Task: estimate the rev-vdW-DF2 result for Mo(cyclo[CCHCHCHCHCH])(C6H6)* → Mo(C6H6)* + cyclo[CCHCHCHCHCH]* on Si-terminated Mo5Si3(110).
Answer: Mo-C bond length in the transition state (breaking bond) 2.70 Å, ν_imag of the transition state (magnitude, slab frozen) 129 cm-1, Q_ads^TS (Bader, net) -0.05 e and ZPE difference between transition state and initial state -0.03 eV